DFT results

the reaction H2* → 2 H* on Si-terminated PtSi(011) (axes b < a < c) precovered with 11.4 F per nm² (1.58 nm² cell) was studied in rev-vdW-DF2 (remark: the layer has a lower arrangement that the search missed; the surface itself rearranges; counts from the reactant's rearranged layer; the search may have missed a lower arrangement of the layer; may include a further rebuilding of the surface; the layer is metastable), where its H-H distance in the transition state (breaking bond) equals 1.13 Å, its magnitude of the transition state's imaginary frequency (rigid slab) equals 573 cm-1, its net Bader charge on the adsorbate in the transition state equals 0.09 e and its zero-point correction to the forward barrier equals -0.01 eV.
the reaction H2* → 2 H* on Ni-terminated δ-Ni2Si(100) (axes b < a < c) precovered with 2.9 PF3 per nm² (1.05 nm² cell) was studied in rev-vdW-DF2, where its H-H distance in the transition state (breaking bond) equals 1.39 Å, its magnitude of the transition state's imaginary frequency (rigid slab) equals 847 cm-1, its net Bader charge on the adsorbate in the transition state equals -0.14 e and its zero-point correction to the forward barrier equals -0.11 eV.